Simulation summary

Calculations on interstitial Ti in wurtzite CdSe (space group P63mc) with DFT-HSE06 (remark: this charge state isn't settled) yield a distance from the Ti atom to its nearest neighbour, Se (charge +3) of 2.61 Å and a distance from the Ti atom to its nearest neighbour, Se (charge +2) of 2.84 Å.